Computed values

At the HSE06 ΔSCF on r2SCAN+rVV10 geometries level, a surface O atom (bonded to 2 H and Ta; donating an H bond to O; 2.0 Å below the adsorbate-free surface's top heavy atom) beside reacted SiCl4 (split into Cl3Si (on O) and Cl (with no bond to the surface)) on amorphous Ta2O5 with 4.7 OH per nm² (coverage 0.79 per nm²) (remark: its lab check passed, but had no case like this; one small patch, and a learned potential made the glass; the surface is metastable, as it has a lower form; other products may be lower) shows a core-level O 1s binding energy (from the vacuum level of the adsorbate-free surface, calibrated to one measured line) of 538.94 eV and a core-level O 1s binding-energy shift (relative to the substrate's own line) of 3.62 eV.
At the r2SCAN+rVV10 on rev-vdW-DF2 geometries level, an ordered monolayer of the phosphonic acid C4H11O3P (R-PO(OH)2 → RPO3H* + ½ H2, R = butyl) on bare Ti(0001) substrate (remark: not checked against measurements; r2SCAN+rVV10's magnetism here may be an artefact; a small difference, which magnifies errors; at one density or more, without spin, though the layer may be magnetic; at one density or more, a packing that reacted further is lower, so the layer may not last) shows a reaction energy per added molecule (on going from 3.37 to 3.85 per nm², negative if favourable) of -3.9 eV.
According to r2SCAN, diffusive transport of nitrogen along the Σ5[001](310) symmetric tilt GB in tantalum (bcc) (remark: this method missed its lab check) has a segregation energy from its most stable site in bulk Ta (negative if bound) of -0.52 eV.
At the ωB97M-V//ωB97X-D3(BJ) level, the gas-phase dissociation Ni(OH)(hfac) → Ni(hfac) + OH (hfac: hexafluoroacetylacetonato) (remark: not checked against measurements) shows a bond dissociation energy at 0 K of 3.36 eV.
At the r2SCAN level, a Ga atom (bonded to 4 O; 3.75 Å from the defect) at an O vacancy (charge +2; the missing O was bonded to 2 Ga and 1 Zn; nearest metals Ga at 2.3 Å, Zn at 2.4 Å, Ga at 2.6 Å, Ga at 3.5 Å and Ga at 3.6 Å) in amorphous In-Ga-Zn-O (In:Ga:Zn = 1:4:1) (remark: such values missed their lab check; a learned potential made the glass) shows a quadrupole coupling C_Q of ⁷¹Ga of 11.3 MHz and a field-gradient asymmetry η of 0.52.
According to binary-encounter-Bethe (BEB) theory on Hartree-Fock orbitals with an ωB97M-V threshold, gaseous As(NEt2)2(OH) (name: bis(diethylamino)(hydroxy)arsine) (remark: not checked against measurements) has a total electron-impact ionization cross section at 50 eV of 28.1 Å², a total electron-impact ionization cross section at 70 eV of 30.2 Å², a total electron-impact ionization cross section at 100 eV of 29.6 Å², a total electron-impact ionization cross section at 200 eV of 23.7 Å², a total electron-impact ionization cross section at 500 eV of 14.0 Å² and a total electron-impact ionization cross section at 1000 eV of 8.49 Å².
According to PBEsol on HSE06 geometries, a substitutional silver impurity at the gallium site in GaN (q = +1, S = 3/2, approximately C_3v symmetry) has a net spin on all the Ag atoms of 0.55 electrons, a net spin on all the Ga atoms of 0.06 electrons and a net spin on all the N atoms of 2.39 electrons.
At the r2SCAN+rVV10 level, RuCp2 adsorbed on hydroxylated α-Al2O3(0001), with 5.1 terminal OH and 5.1 bridging OH per nm² (coverage 0.73 per nm², intact) (remark: a bond of the surface opens) shows a shortest bond from adsorbate Ru to surface H of 2.27 Å and a largest change in Ru-C bond length on adsorption of 0.030 Å.
At the PBEsol level, the band of the C-C stretch of CH3 bonded to C (mixed with the rock of CH3 bonded to C; the higher in wavenumber of 2 such; 3 modes per cell) at the reacting site after the step Si-H* + Hf(NEtMe)4 → Si-Hf(NEtMe)3* + HNEtMe on Si(111) slab with a single H atom adsorbed on every top-layer atom (1.2 nm² per periodic cell) (remark: the product may have lower forms) shows a mean length of the stretching bonds of 1.523 Å.
At the TASK on r2SCAN geometries level, Nb-doped cubic SrTiO3 (Pm-3m) with 6.25% of the Ti sites substituted (1.0×10²¹ cm⁻³) (neutral dopants on a regular lattice, r2SCAN cell of the dopant-free crystal, SOC off) (remark: the same calculation in HSE06 missed its lab check; forms that distort the whole host were lower) shows a Fermi level above the valence band edge of 2.960 eV, an optical effective mass of the electrons of 0.738 m_e and a unscreened plasma energy of 1.40 eV.
According to HSE06 on r2SCAN geometries, a Zn atom (bonded to 4 O; 2.90 Å from the defect) at an O vacancy with one H 2.2 Å away (charge -1; as H on metal; the missing O was bonded to 4 Zn; the metals nearest to the vacant site are Zn at 1.6 Å, Zn at 1.6 Å, Zn at 1.9 Å, Zn at 2.3 Å and Zn at 3.4 Å) in amorphous ternary oxide containing indium and zinc in a mole ratio of 1 to 5 (remark: such values missed their lab check; a learned potential made the glass; it may ionize in a larger cell; metals trap two of the electrons, and in HSE06 such forms are almost never as stable as charge +1) has a quadrupole coupling C_Q of ⁶⁷Zn of -17.4 MHz.
According to HSE06, C_O-H complex near the a-HfO2/a-InGaZnO4 interface (depth in a-InGaZnO4 = 6.7 Å, relative to interface 1) (remark: one site in one model; the passivant doesn't stay bonded at the defect) has a net spin moment (charge state +5) of 0.00 μB.
At the r2SCAN level, interstitial nickel diffusion in HfSiO4 (space group I41/amd, no. 141) (path: the lowest for long-range travel along one line, charge +2) (remark: the supercell may bias an open shell's anisotropy; not checked against measurements) shows a lowest principal value of the saddle's elastic dipole less the ground state's orientation average (positive if it expands the crystal) of -1.3 eV, a middle principal value of the saddle's elastic dipole less the ground state's orientation average (positive if it expands the crystal) of 3.4 eV and a highest principal value of the saddle's elastic dipole less the ground state's orientation average (positive if it expands the crystal) of 6.5 eV.
At the HSE06-D3(BJ) on r2SCAN+rVV10 geometries level, a GaSe-supported ZrSSe layer (S-Zr-Se bottom to top) in AbbA CaB registry (atomic planes listed from the bottom, A/B/C for anions, layers strained to share one in-plane unit cell) (remark: not checked against measurements) shows an electrostatic potential step (vacuum above minus below) of -46.3 mV.
At the LAK with a full core hole on r2SCAN geometries level, an O atom (neighbours Ga at 1.90 Å (which has 5 O), Zn at 1.91 Å (5 O), Zn at 1.92 Å (4 O)) in amorphous In-Ga-Zn-O (In:Ga:Zn = 2:1:3) (no defects, quench #2, broadening = 1 eV, energy calibrated to expt. ZnO peak) (remark: such values missed their lab check; a learned potential made the glass) shows an onset of the O K-edge absorption (where the cross-section reaches 0.25 Mb) of 531.82 eV, a centroid of the O K-edge absorption (over 528 to 548 eV) of 538.93 eV, a peak energy of the O K-edge absorption (1st of 2 peaks) of 534.0 eV and a peak energy of the O K-edge absorption (2nd of 2 peaks) of 539.7 eV.
According to LAK ΔSCF on r2SCAN geometries, an O atom (neighbours Ga at 1.88 Å (which has 4 O), In at 2.10 Å (6 O), In at 2.25 Å (5 O), Zn at 2.44 Å (5 O); 3.33 Å from the defect) at an O vacancy (charge +2; the missing O was bonded to 3 In and 1 Ga; nearest metals Ga at 2.0 Å, In at 2.3 Å, In at 2.4 Å, In at 2.9 Å and In at 3.5 Å) in amorphous In-Ga-Zn-O (In:Ga:Zn = 10:1:1) (remark: not checked against measurements; a learned potential made the glass; includes a lasting rearrangement of the glass; without the cell's charged background, about 0.2 eV higher per unit of positive charge) has a core-level O 1s binding-energy shift (relative to its element's mean in the defect-free film) of 0.30 eV.
According to r2SCAN with semicore states, a Ga atom (bonded to 5 O at 1.86 to 2.02 Å) in amorphous In-Ga-Zn-O (In:Ga:Zn = 1:3:2) (defect-free, melt-quenched sample 6) (remark: such values missed their lab check; a learned potential made the glass) has a quadrupole coupling C_Q of ⁷¹Ga of -8.7 MHz.
At the r2SCAN+rVV10 level, an MFM capacitor at V = 0 (film: Pca21 Hf0.5Zr0.5O2 (001), both electrodes: TaN (111) with Ta termination) (8 cation planes thick, ordered alloy, rock-salt TaN strained to fit the film, abrupt single-domain model, polarization counted from cubic fluorite, with 1/2 O removed and 1/2 N added for each outermost cation at its top interface, polarized away from the top interface, at the interface that the polarization points toward) (remark: not checked against measurements; an electrode reconstructed) shows an areal density of contacts from the film's O to the electrode's Ta of 10.1 per nm², a shortest length of contacts from the film's O to the electrode's Ta of 2.00 Å, a mean length of contacts from the film's O to the electrode's Ta of 2.12 Å, an areal density of contacts from the film's Hf to the electrode's Ta of 15.1 per nm², a shortest length of contacts from the film's Hf to the electrode's Ta of 2.90 Å and a mean length of contacts from the film's Hf to the electrode's Ta of 3.35 Å.
At the r2SCAN with a full core hole level, an O atom (neighbours Ga at 1.89 Å (which has 4 O), Ga at 1.93 Å (4 O), Ga at 2.07 Å (4 O); 3.15 Å from the defect) at an O vacancy (charge +2; the missing O was bonded to 2 Ga and 2 Zn; nearest metals Ga at 2.2 Å, Ga at 2.4 Å, Zn at 2.5 Å, Zn at 2.8 Å and Ga at 3.4 Å) in amorphous ternary oxide containing gallium and zinc in a mole ratio of 5 to 1 (1 eV broadening, energies calibrated against the measured ZnO peak) (remark: such values missed their lab check; a learned potential made the glass) shows an onset of the O K-edge absorption (where the cross-section reaches 0.25 Mb) of 532.40 eV, a centroid of the O K-edge absorption (over 528 to 548 eV) of 538.20 eV, a peak energy of the O K-edge absorption (1st of 3 peaks) of 533.4 eV, a peak energy of the O K-edge absorption (2nd of 3 peaks) of 534.7 eV and a peak energy of the O K-edge absorption (3rd of 3 peaks) of 538.1 eV.
According to r2SCAN+rVV10, the ligand transfer F* + BBr3 → Br* + BFBr2, which hands Br to a top Al atom (originally bonded to 4 F and 2 O) on amorphous AlOF (1.39 nm² cell) (remark: this method missed its lab check on barriers; a lower path may exist; includes a rearrangement after desorption; one site of one small amorphous model; the saddle may be that of another motion; the starting site has a lower form) has an overall barrier (largest rise from any state to a later one, desorption included) of 0.96 eV.
At the rev-vdW-DF2 level, the reaction CO* → C* + O* on Ru/Si-terminated CsCl-type RuSi(110) precovered with 14.4 Si per nm² (slab cell with a surface area of 0.97 nm²) (remark: the surface itself rearranges) shows a C-O distance in the transition state (breaking bond) of 2.14 Å, a magnitude of the transition state's imaginary frequency (rigid slab) of 222 cm-1, a net Bader charge on the adsorbate in the transition state of -3.11 e and a zero-point correction to the forward barrier of -0.04 eV.
According to rev-vdW-DF2, the band of the antisymmetric Cu-O stretch of O bonded to three Cu (2 modes per cell) at the reacting site after the step RuO4 → RuO3* + O* on adsorbate-free Cu(111) (0.9 nm² per periodic cell) (remark: the product may have lower forms) has a mean length of the stretching bonds of 1.883 Å.
At the rev-vdW-DF2 level, the reaction Ni(CH2CHCH2)(Cp)* → Ni(CH2CHCH2)* + (Cp)* on Ni/Si-terminated NiSi(111) precovered with 2.6 Si per nm² (slab cell with a surface area of 1.16 nm²) (remark: this method missed its lab check on clean surfaces' barriers; DFT didn't follow the whole path) shows an activation barrier from the adsorbed reactant of 0.91 eV.
At the HSE06 level, a substitutional silicon impurity at the boron site neighboring a nitrogen monovacancy in BN (space group F-43m, no. 216) (net charge 0, S = 1 spin state, roughly trigonal (C_3v)) shows a net spin on all the B atoms of 1.23 electrons, a net spin on all the N atoms of 0.41 electrons and a net spin on all the Si atoms of 0.36 electrons.
At the HISS level, an interstitial H defect in the near-interface region of an amorphous HfO2/monolayer WSe2 stack (5.3 Å into the amorphous HfO2 from interface 1, bonded to 1 O at charge +1, bonded to 3 Hf at charge -1, Fermi level at the VBM of monolayer WSe2, against H2 molecules) (remark: one site in one model; not checked against measurements) shows a formation energy (charge 0) of 2.71 eV and a formation energy (charge -1) of 2.56 eV.
At the PW6B95-D3(BJ)//ωB97X-D3(BJ) level, the MoH(O)2Br···GeH3Br product complex formed by gas-phase ligand exchange between MoO2Br2 and GeH4 (S = 0) (remark: not checked against measurements) shows an enthalpy at 298 K relative to the separated reactants of 42.4 kJ/mol.
At the binary-encounter-Bethe (BEB) theory on G0W0 levels//ωB97X-D3(BJ) level, gaseous Ir(thd)(CO) (name: carbonyl(2,2,6,6-tetramethyl-3,5-heptanedionato)iridium) (remark: not checked against measurements) shows a peak total electron-impact ionization cross section of 43.8 Å² and an electron energy at the peak of the ionization cross section of 76 eV.
According to PBEsol ΔSCF on r2SCAN+rVV10 geometries, a C atom (in C8H25HfN4; bonded to 3 H and N; C-N 1.46 Å; one of 2 alike) of reacted Hf(NMe2)4 (turned into C8H25HfN4 (with H from the slab, on O)) on Si0.5Ge0.5(100) surface with OH bound to the Si atom and H to the Ge atom of each dimer, on alternating sides of the row (adsorption density 0.82 nm⁻²) (remark: not checked against measurements; one random arrangement of the alloy; other products may be lower) has a core-level C 1s binding-energy shift (relative to C bonded to 3 H and N in gaseous Hf(NMe2)4, a mean over 8 such atoms) of -1.33 eV.
According to r2SCAN+rVV10, a surface Si atom (bonded to 3 C, and to Cl of the adsorbate; 0.2 Å below the adsorbate-free surface's top heavy atom; one of 2 alike) beside reacted BCl3 (split into BCl2 (on C and Si) and Cl (on Si)) on bare 4H-SiC(11-20) (coverage 0.93 per nm²) (remark: other products may be lower) has a shortest bond length Si-C of 1.76 Å, a longest bond length Si-C of 1.88 Å and a bond length Si-Cl (to the adsorbate) of 2.33 Å.
According to LAK ΔSCF on r2SCAN geometries, an O atom (neighbours Ga at 1.82 Å (which has 4 O), Ga at 1.86 Å (4 O), Ga at 2.13 Å (5 O); 3.87 Å from the defect) at an O vacancy holding one H (charge -1; as H on metal; the missing O was bonded to 3 Ga; nearest metals Ga at 1.7 Å, Ga at 1.9 Å, Ga at 2.1 Å, Ga at 3.1 Å and Ga at 3.3 Å) in amorphous Ga2O3 (remark: not checked against measurements; a learned potential made the glass; metals trap two of the electrons; includes a lasting rearrangement of the glass; without the cell's charged background, about 0.2 eV higher per unit of positive charge) has a core-level O 1s binding-energy shift (relative to its element's mean in the defect-free film) of -0.05 eV.
At the LAK with a full core hole on r2SCAN geometries level, an O atom (of a hydroxyl; neighbours In at 2.21 Å (which has 6 O), In at 2.30 Å (5 O), In at 2.37 Å (6 O); H at 0.970 Å; 0.97 Å from the defect) at interstitial H (charge +1; as a hydroxyl; nearest metals In at 2.6 Å, In at 2.6 Å, In at 2.9 Å, In at 3.4 Å and In at 3.5 Å) in amorphous ternary oxide containing indium and zinc in a mole ratio of 2 to 1 (1 eV broadening, energies calibrated against the measured ZnO peak) (remark: not checked against measurements; a learned potential made the glass) shows a peak cross-section of the O K-edge absorption (1st of 2 peaks) of 1.73 Mb and a peak cross-section of the O K-edge absorption (2nd of 2 peaks) of 0.70 Mb.
According to rev-vdW-DF2, the loss of one H atom from adsorbed HCHO to the Ir(111) surface, leaving HCO* and H*, at a chlorine precoverage of 7.8 atoms per nm² (slab cell with a surface area of 1.03 nm²) (remark: the layer rearranges into a higher form than its reference, and a lower one may exist; the search may have missed a lower arrangement of the layer) has a C-H distance in the transition state (breaking bond) of 1.24 Å, a magnitude of the transition state's imaginary frequency (rigid slab) of 154 cm-1, a net Bader charge on the adsorbate in the transition state of -0.18 e and a zero-point correction to the forward barrier of -0.13 eV.